La2O3(0001) (hexagonal, hydroxylated, 10.0 OH/nm²), C atom (in C8H20N2OTa; bonded to 2 H, N and C; one of 2 alike) of the adsorbed product of the step O-Ta(NtBu)(NEt2)2* + H2O → O-Ta(NtBu)(NEt2)(OH)* + HNEt2 (earlier: Ta(NtBu)(NEt2)3 binds at O-H and loses NEt2 as HNEt2), at a coverage of 0.83/nm² by PBEsol ΔSCF on r²SCAN+rVV10 geometries (remark: not checked against measurements; one of several forms of this termination; the surface is metastable, as it has a lower form; the product may have lower forms; a little less sure, as it converged slowly) => core-level C 1s binding-energy shift (relative to C bonded to 2 H, N and C in gaseous Ta(NtBu)(NEt2)3, a mean over 6 such atoms) -1.45 eV
α-Al2O3 (R-3c), Si on Al's site next to Zn on Al's site, charge +1, spin 1/2, about C1 symmetry, nucleus: O with 4 Al at 1.85 to 1.99 Å, 5.92 Å from the atom with the most spin by HSE06 => principal ¹⁷O hyperfine value (smallest in size) 0.34 MHz, principal ¹⁷O hyperfine value (middle in size) 0.39 MHz, principal ¹⁷O hyperfine value (largest in size) -12.4 MHz, core-polarization part of the isotropic ¹⁷O hyperfine coupling 3.47 MHz
2H-AlN, point defect Au_Al, charge +1, spin 3/2, about C3v symmetry, nucleus: Au with 4 N at 2.11 to 2.12 Å, part of the defect and with the most spin by r²SCAN on HSE06 geometries (remark: transition-metal guests' couplings missed their lab check; the orbital term is left out, and may be large) => isotropic ¹⁹⁷Au hyperfine coupling a -109 MHz, axial ¹⁹⁷Au hyperfine coupling b (A∥ = a + 2b) -0.39 MHz
atomic Rh adsorbed on Al/Rh-terminated RhAl(110) precovered with 11.9 Al per nm², 1.01 nm² surface supercell by optB88-vdW//rev-vdW-DF2 (remark: the same calculation in rev-vdW-DF2 missed its lab check on clean surfaces) => formation energy (against Rh(s)) -2.08 eV, change in adsorption energy from the clean surface (positive if weaker) -3.01 eV
wurtzite GaN, point defect Sr_Ga, charge 0, spin 1/2, about Cs symmetry, nucleus: Ga with 4 N at 1.94 to 2.00 Å, 4.94 Å from the atom with the most spin by PBEsol on HSE06 geometries => quadrupole coupling eQVzz/h of ⁶⁹Ga 9.11 MHz, net spin on the atom (in its Voronoi cell) 0.000 electrons
a single Mg adatom on Si(100)-(2×1), with one Cl on each dimer atom by GGA-PBEsol (remark: the same calculation in r2SCAN+rVV10 missed its lab check on metal adatoms; the adatom is metastable, as it's lower once it enters or rearranges the surface) => adsorption energy from the free atom (negative if bound) -1.425 eV
amorphous indium-gallium oxide (1:2 In:Ga), Ga atom (bonded to 4 O at 1.76 to 1.95 Å), quenched structure 4, no defects by HSE06 on r²SCAN geometries (remark: such values missed their lab check; a learned potential made the glass) => quadrupole coupling C_Q of ⁷¹Ga 24.0 MHz
H occupying a single Si vacancy 3.1 Å below the δ-Ni2Si(100) surface with Ni termination, cell axes b < a < c, H displaced to one side of the vacancy, counting the cost of forming it by RPBE on rescaled rev-vdW-DF2 geometries (remark: the same calculation in rev-vdW-DF2 missed its lab check on pure metals) => segregation energy (from the like site 3.5 Å deep, negative if this site is favored) 0.27 eV
adsorbed H atom on NH-precovered Mo(321), NH precoverage 12.6 × 10¹⁴ cm⁻², 1.11 nm² surface supercell by r²SCAN+rVV10//rev-vdW-DF2 (remark: the same calculation in rev-vdW-DF2 missed its lab check on clean surfaces) => formation energy (against H2(g)) -0.79 eV, change in adsorption energy from the clean surface (positive if weaker) 0.11 eV
Al3O3N in non-crystalline form, reaction Al-N + NH3 → Al-NH2 + H-N of one molecule with one Al-N bond, at one 1.88 Å bond picked for a low transition state and for a low product, with the attacked Al bonded to 4 O and 1 N, and the leaving N to 4 Al at angles of 89°, 109° and 110° to the bond, with the molecule beside it, before it reacts by r²SCAN+rVV10 (remark: a learned potential made the glass; other bonds change too) => Bader charge of the attacked Al 2.48 e, Bader charge of the leaving N -2.35 e, Bader charge of the molecule's N -1.50 e, Bader charge of the transferred H 0.50 e
(OH + H)/Si0.5Ge0.5(100) (Si–OH and Ge–H on each dimer, alternate sides of the row), Ru atom (bonded to 4 O) of intact adsorbed RuO4, at a coverage of 0.82/nm² by PBEsol ΔSCF on r²SCAN+rVV10 geometries (remark: not checked against measurements; one random arrangement of the alloy; at best metastable, as a reacted form is lower; a bond of the surface opens; less sure, as electrons probably drifted into a level that the hole pulls down; less sure for a transition metal in a compound) => core-level Ru 3d5/2 binding-energy shift (relative to Ru bonded to 4 O in gaseous RuO4) -6.79 eV
thermal Ru(hfac)2(CO)2/Al(CH3)3 ALD process for Ru on Ru(0001), doses: 10 Pa for 2 s then 100 Pa for 10 s, with 5 s purges, hfac: hexafluoroacetylacetonate by a mean-field microkinetic model on r²SCAN+rVV10//rev-vdW-DF2 (worse than guessing on published processes) (remark: this model missed its lab check; the model has no sink for the precursor's carbon, so any that stays limits growth; no growth of Ru, with solid C favoured; that may be false, as this functional puts deposition too far uphill) => net Ru growth per cycle (100 °C) 0.00 atoms/nm²
β-Si3N4(0001) (clean, reconstructed surface), one impact of a neutral 25 eV N atom, projectile launched perpendicular to the surface, aimed to miss nitrogen 0.8 Å deep by 1.78 Å and silicon 1.9 Å deep by 0.46 Å, 0 K substrate, depths taken from the highest host atom, negative above it by r²SCAN molecular dynamics (remark: one trajectory, not a mean) => gain in potential energy (at 0.5 fs) -0.05 eV, gain in potential energy (at 3.9 fs) 0.01 eV, gain in potential energy (at 7.3 fs) 0.50 eV, gain in potential energy (at 10.7 fs) 1.31 eV, gain in potential energy (at 14.8 fs) 14.47 eV, gain in potential energy (at 15.3 fs) 16.04 eV
an extra Ga atom in amorphous SiO2 with one OH group to six Si, charge 0, mean over cells' lowest sites by PBEsol on r²SCAN geometries (remark: not checked against measurements; the glass is a bond-switching model) => solution energy (against bulk Ga) 2.05 eV, solution energy (against a free Ga atom) -1.02 eV
quartz-type GeO2, point defect Vac_Ge, spin-polarized, total moment 0 μB at charge state 0 and 1 μB at charge state -1, not the lowest-energy structure but a metastable one at charge state -1 by DD-r²SCAN (remark: one charge is never the lowest (negative U)) => mass-weighted displacement ΔQ between the charge states (0/-1) 6.71 amu^½ Å, largest displacement of an atom between the charge states (0/-1) 0.39 Å
InP (F-43m), In vacancy at the In core of the Lomer edge dislocation, Burgers vector 1/2⟨110⟩, line along ⟨110⟩, glide plane (001), core structure: 5/7 ring, one defect per 16.7 Å of line by r²SCAN (remark: this method missed its lab check in Si; may be much too strong, as the cell's other dislocations add to the shear; includes the potential of a charged line, which depends on the cell; the crystal between the cell's cores is strongly sheared; a neighbour fills the vacancy at the core or in the bulk) => binding energy to the dislocation (positive if they attract, Fermi level 0.37 eV above the valence band) 2.34 eV, binding energy to the dislocation (positive if they attract, Fermi level 0.61 eV above the valence band) 2.34 eV